Calculated properties

We ran DFT-r2SCAN on ZnTe (space group F-43m) doped with 5.6×10²⁰ cm⁻³ Ga occupying 3.12% of the Zn sublattice (ordered neutral dopants, r2SCAN+rVV10 lattice parameters of the pristine host, spin-orbit coupling neglected) (remark: not checked against measurements) and found that its theoretical band gap of the pristine host is 1.862 eV.
We ran DFT-r2SCAN on S-doped In2O3 (Ia-3, 9.5×10²⁰ cm⁻³, 2.08% of O sites substituted) (non-SOC calculation, ordered array of neutral impurities, host at its undoped r2SCAN lattice constants) (remark: not checked against measurements) and found that its theoretical band gap of the pristine host is 1.647 eV.
We ran HSE06 on r2SCAN geometries on Si3Ge in the P-4m2 structure with 2.08% substitution of Si by Mn (7.5×10²⁰ cm⁻³) (ordered alloy, charge-neutral dopants repeated periodically, Si_2Ge_2-coordinated site, cell at the pristine-host r2SCAN lattice, site symmetry mm2 (C2v), spin-orbit omitted) (remark: not checked against measurements) and found that its theoretical band gap of the pristine host is 0.907 eV.
We ran LAK on r2SCAN geometries on AlAs:O (F-43m, [O] = 1.4×10²¹ cm⁻³, 6.25% of the As sublattice) (without spin-orbit coupling, r2SCAN cell size and shape kept as before doping, periodically spaced neutral dopants, local point group 3m) (remark: not checked against measurements) and found that its theoretical band gap of the pristine host is 2.167 eV.
When cubic BN (F-43m) with Zn on 6.25% of the B sites (5.3×10²¹ cm⁻³) (periodic array of neutral dopants, at the undoped r2SCAN lattice, no spin-orbit coupling) is calculated with HSE06 on r2SCAN geometries (remark: not checked against measurements), the theoretical band gap of the pristine host is 5.787 eV.
When α-Ga2O3 (R-3c) doped with Sn on 6.25% of the Ga sites (2.6×10²¹ cm⁻³) (non-SOC calculation, ordered array of neutral impurities, host at its undoped r2SCAN lattice constants) is calculated with LAK on r2SCAN geometries (remark: not checked against measurements), the theoretical band gap of the pristine host is 3.833 eV.
When P4̅m2 InAlP2 with Te at 6.8×10²⁰ cm⁻³ on 3.12% of P sites (periodically doped ordered alloy, neutral impurities, r2SCAN cell parameters from before doping, excluding SOC) is calculated with DFT-r2SCAN (remark: not checked against measurements), the theoretical band gap of the pristine host is 1.919 eV.
We ran TASK on r2SCAN geometries on Tl-substituted 3C-SiC (F-43m) at a doping level of 3.0×10²¹ atoms/cm³ (6.25% of Si lattice positions) (non-SOC calculation, ordered array of neutral impurities, host at its undoped r2SCAN lattice constants) (remark: not checked against measurements) and found that its theoretical band gap of the pristine host is 1.990 eV.
We ran DFT-r2SCAN on Tl-substituted ZnO (P63mc, Zn-site dopant fraction 1.39%, dopant density 5.9×10²⁰ cm⁻³) (non-SOC calculation, ordered array of neutral impurities, host at its undoped r2SCAN lattice constants) (remark: not checked against measurements) and found that its theoretical band gap of the pristine host is 1.232 eV.
We ran LAK on r2SCAN geometries on Nb_Ge-doped rutile-type GeO2 (P42/mnm) at 2.08% Ge-site occupancy (7.5×10^20 cm^-3) (non-SOC calculation, ordered array of neutral impurities, host at its undoped r2SCAN lattice constants) (remark: not checked against measurements) and found that its theoretical band gap of the pristine host is 2.869 eV.
We ran TASK on r2SCAN geometries on InSb (space group F-43m) doped with 9.0×10²⁰ cm⁻³ Sn occupying 6.25% of the In sublattice (ordered neutral dopants, r2SCAN+rVV10 lattice parameters of the pristine host, spin-orbit coupling neglected) (remark: not checked against measurements) and found that its theoretical band gap of the pristine host is 0.403 eV.
When cubic BN (F-43m) with Cd on 3.12% of the B sites (2.7×10²¹ cm⁻³) (periodic array of neutral dopants, at the undoped r2SCAN lattice, no spin-orbit coupling) is calculated with DFT-r2SCAN (remark: not checked against measurements), the theoretical band gap of the pristine host is 4.990 eV.